When the PdSrTe (110) surface (space group I4_1md) (film thickness 9.4 Å) is calculated with optB88-vdW (remark: doubtful: it includes the strain energy of another functional's geometry), the surface energy per unit area is 0.63 J/m2.
We ran DFT-r2SCAN on the (010) surface of Y6AsSb5 (space group C2/m) (19.3 Å film) and found that its mean distance to the closest neighbouring atom is 2.997 Å, its extent of the slab's atomic coordinates along the surface normal is 17.75 Å and its closest atom–atom distance is 2.823 Å.